First-principles data

## LiRh(SO4)2 [C2/m]
r²SCAN+SOC results
energy separation of the spin-split valence bands: 0.00 meV
spin-splitting parameter α of the valence band: 0.00 eV Å
SOC-induced conduction-band spin splitting: 0.00 meV
conduction-band spin-splitting constant α: 0.00 eV Å